First-principles data

## La2Ir3PdAs4 (P-4m2)
r2SCAN results
mean atomic volume: 19.0 A^3/atom